Calculated properties

formula  space group  case  method  remark  result
Ge$_2$MnPdSr(100) surface  #119  6.4 Å slab  hybrid DFT (HSE06)  doubtful: it includes the strain energy of another functional's geometry  surface energy γ 1.10 J m-2
Hf$_6$InSb  #200  Sb-site Bi (Bi$_\text{Sb}$), 1 of 4 replaced  AM05  -  DOS within ~0.4 eV of E$_F$ 1.082 states/eV per atom
Ag$_2$BaHfSe$_4$(001) surface  #23  12.8 Å slab  DFT (r2SCAN)  -  electron affinity (EA) 3.66 eV
Al4CO4  Cmc21  As substituting for Al (site 3 of 3), 1 in 16  B1WC  -  calculated widest gap in the density of states around E$_F$ 4.407 eV; calculated energy gap between occupied and unoccupied states 4.407 eV
calcium metaniobate(010) surface  #12  5.7 Å slab  HSE12s  -  calculated minimum vertical band gap 5.298 eV
FeRbS$_2$  #71  Fe-site Mn (Mn$_\text{Fe}$), 1 of 8 replaced  DFT (LDA)  -  M$_{tot}$ per cell 1 μB; highest spin magnetic moment among all atomic sites 3.049 μB
Ir$_2$Zr(001) surface  #141  18.5 Å slab  r2SCAN+SOC  -  DOS within ~0.2 eV of E$_F$ 0.736 states/eV per atom
Ni3P  -  (001) film, about 10 Å thick  DFT-PBEsol  -  workfunction 4.24 eV
Al$_2$Sc$_3$Zn$_9$  #12  -  DFT (r2SCAN)  -  cell parameter a 12.77 Å; b 9.159 Å; c-axis lattice parameter 4.106 Å
Zr6Ru5Pd  Immm  -  PET-MAD-S 1.6 (machine-learned potential)  without LO-TO splitting  highest-frequency Γ mode without LO–TO splitting 220 cm-1
BaSrTl2I6  R3  -  SevenNet-l3i5 (machine-learned potential)  -  volume per atom 51.3 Å³ per atom
HfSSe$_3$Ta  #156  neutral S monovacancy (V$_\text{S}$), cell size N$_{atoms}$ = 24  rVV10  -  DOS within ~0.4 eV of E$_F$ 0.354 states/eV per atom
AuPdSn$_2$Sr  #67  -  DFT-PBEsol  -  DOS within ~0.4 eV of E$_F$ 0.424 states/eV per atom
La6Ag2Zn  P-3m1  (10-10) surface, 14.1 Å film  hybrid DFT (HSE06)  doubtful: it includes the strain energy of another functional's geometry  surface energy γ 0.74 J m-2
As$_4$B$_2$GaIn(010) surface  #1  7.4 Å slab  DFT (r2SCAN)  -  surface energy γ 0.57 J m-2
Cu$_6$MnSe$_8$W  #115  -  DFT (r2SCAN)  -  highest spin magnetic moment among all atomic sites 3.588 μB